Simulation summary

With r2SCAN+rVV10, we obtain for an m-ZrO2 (100) slab in vacuum (P21/c, 6 cation layers) (1 O replaced by NH on each surface per 28 Å² cell) (remark: not checked against measurements) a mean bond length of N bound to 4 cations (inside the film) of 2.12 Å and a mean Bader charge of N bound to 4 cations (inside the film) of -1.63 e.
Calculations on a free-standing (001) slab of polar orthorhombic (Pca21) HfO2 with 6 cation layers (polar c axis, 2 O replaced by NH per 26 Å² cell on each surface, faces labeled by the as-cut polarization) with r2SCAN+rVV10 (remark: not checked against measurements; the film left that phase as it relaxed, and what it became depends on the search) yield a ⟨d_M–N⟩ for μ_4-N at the positive polar surface of 2.16 angstrom, an average q_Bader of N bound to 4 cations (P+ face) of -1.71 e, a mean bond distance to the cations for 2-coordinate NH2 on the positively polarised face of 2.33 angstrom, a Bader charge averaged over NH2 species bonded to 2 cations at the surface with positive bound charge of -0.65 e, a ⟨d_M–O⟩ for μ_2-O at the positive polar surface of 2.03 angstrom and an average q_Bader of O bound to 2 cations (P+ face) of -1.32 e.
Calculations on a free-standing (010) slab of polar orthorhombic (Pca21) Hf0.5Zr0.5O2 with 6 cation layers (polar axis c, Hf and Zr in alternate planes, with 1 × (3 O replaced by 2 N) on each face per 27 Å² cell) with r2SCAN+rVV10 (remark: not checked against measurements) yield a mean bond length of N bound to 4 cations (inside the film) of 2.08 Å and a mean Bader charge of N bound to 4 cations (inside the film) of -1.56 e.